Computed values

Task: estimate the r2SCAN result for Au7GaAl2 [C2/c].
Answer: aluminum 3p occupation number per atom 2.4 and occupied Al 3p band centre relative to EF -4.66 eV

Q: What does r2SCAN+U give for Zn₂Mn₉O₁₃ [No. 2]?
A: The ΔEf is -1.95 eV atom⁻¹.

Task: estimate the r2SCAN+rVV10 shifted to the HSE06 gap result for Ga₂PaBr₆ [No. 148].
Answer: refractive index n (λ → ∞) 1.94, high-frequency dielectric constant ε∞ 3.75, RI at 589 nm 1.99, long-wavelength Δn 0.004, birefringence at 589 nm 0.005 and constringence 27

Task: estimate the r2SCAN result for In₃Ga₃Sn [No. 148].
Answer: N_5s(EF) of In in states/(eV·In atom) 0.099, N_5p(EF) of In in states/(eV·In atom) 0.26, N_4s(EF) of Ga in states/(eV·Ga atom) 0.094, N_4p(EF) of Ga in states/(eV·Ga atom) 0.25, N_5s(EF) of Sn in states/(eV·Sn atom) 0.083 and N_5p(EF) of Sn in states/(eV·Sn atom) 0.30

Task: estimate the r2SCAN+U result for BaZnMnF₇ [No. 14].
Answer: bulk modulus 62 GPa

Task: estimate the HSE06 result for CeMnO4 [I-4m2].
Answer: maximum absolute local magnetic moment on Mn (atomic-sphere integration) 2.76 μB and maximum absolute local magnetic moment on O (atomic-sphere integration) 0.10 μB

Task: estimate the HSE06 result for YSc₂N₃ [No. 164].
Answer: calculated direct gap Eg^dir 1.77 eV and calculated band gap including spin-orbit coupling 0.90 eV

Task: estimate the r2SCAN+U result for K2MnSi3O8 [P1].
Answer: ΔEf -2.80 eV atom⁻¹

Q: What does r2SCAN give for AlZr4N3 [P63/mmc]?
A: The bulk modulus is 190 GPa.

Q: What does r2SCAN give for EuCuOSe [No. 129]?
A: The magnetic moment is 1.54 μB per atom.

Q: What does r2SCAN give for Ba2InAl4Ge3 [P-4m2]?
A: The barium 5p occupation number per atom is 5.9, the occupied Ba 5p band centre relative to EF is -14.26 eV, the indium 5s occupation number per atom is 1.2, the occupied In 5s band centre relative to EF is -5.95 eV, the indium 5p occupation number per atom is 2.4 and the occupied In 5p band centre relative to EF is -3.24 eV.

Task: estimate the r2SCAN+U result for TlMnP3O9 [Pnma].
Answer: Mn spin moment magnitude (with SOC) 4.26 μB

Task: estimate the r2SCAN result for NbCo₂P [No. 62].
Answer: nearest-neighbour Co–P distance 2.21 Å and nearest-neighbour Nb–P distance 2.47 Å

Task: estimate the r2SCAN result for MgAu₂Al [No. 123].
Answer: gold 5d occupation number per atom 9.7, occupied Au 5d band centre relative to EF -5.64 eV, aluminum 3p occupation number per atom 2.6 and occupied Al 3p band centre relative to EF -4.87 eV

Q: What does r2SCAN+rVV10 give for C₃H₁₀Cd₂N₂Se₂ [No. 36]?
A: The electron DOS effective mass is 0.79 m0, the effective density of states for electrons at T = 300 K is 1.7e+19 per cm³, the E_CB2 − E_CB1 is 1.43 eV, the effective mass (holes) is 2.7 m0, the mdh* is 3.9 m0 and the effective density of states in the valence band at 300 K is 1.9e+20 per cm³.

Task: estimate the r2SCAN with spin–orbit coupling result for C₁₃H₁₃NOS [No. 4].
Answer: VB spin splitting 0.00 meV and conduction-band spin splitting Δc 0.00 meV

Task: estimate the r2SCAN result for Ti₄AuAlC₂ [No. 187].
Answer: average net Bader charge per Ti atom 1.51 e, average net Bader charge per Au atom -1.10 e, average net Bader charge per Al atom -0.83 e and average net Bader charge per C atom -2.06 e

Q: What does r2SCAN give for Ba₂Ga₂Ge [No. 12]?
A: The imaginary part of the interband dielectric function at 0.5 eV is 27, the imaginary part of the interband dielectric function at 0.75 eV is 18, the imaginary part of the interband dielectric function at 1 eV is 17, the imaginary part of the interband dielectric function at 1.25 eV is 18, the imaginary part of the interband dielectric function at 1.5 eV is 16 and the imaginary part of the interband dielectric function at 2 eV is 15.

Q: What does r2SCAN shifted to the HSE06 gap with spin–orbit coupling give for Li₂U₃O₇(PO₄)₂ [No. 141]?
A: The threshold energy for direct absorption of 1 per micrometer is 4.22 eV, the calculated energy difference ΔE (absorption onset minus band gap) is 0.11 eV, the threshold energy for direct absorption of 10 per micrometer is 4.82 eV, the direct absorption coefficient at 589 nm is 0.00 per μm and the photovoltaic efficiency limit of a 0.5 μm film from direct optical transitions is 0.0 %.

Task: estimate the r2SCAN+rVV10 result for Ba₂IrAuN [No. 123].
Answer: spectral position of the reflectivity minimum 710 nm and minimum reflectance of the dip 37 %

Task: estimate the r2SCAN result for the 193Ir Mössbauer effect in SrIr₄Si₃ [No. 123].
Answer: Ir IS vs. Ir metal -0.23 mm/s

Q: What does r2SCAN give for PbLaPaO2 [I4mm]?
A: The CIE L* is 69, the color coordinate a* is -3, the CIELAB yellow-blue coordinate b* is -1 and the CIELAB chroma C* is 3.

Task: estimate the r2SCAN result for VWMn₄ [No. 216].
Answer: imaginary part of the interband dielectric function at 0.5 eV 92, imaginary part of the interband dielectric function at 0.75 eV 52, imaginary part of the interband dielectric function at 1 eV 45, imaginary part of the interband dielectric function at 1.25 eV 44, imaginary part of the interband dielectric function at 1.5 eV 39 and imaginary part of the interband dielectric function at 2 eV 33

Task: estimate the r2SCAN+rVV10 result for AuNb2Se4 [P3m1].
Answer: density 7.81 g/cm^3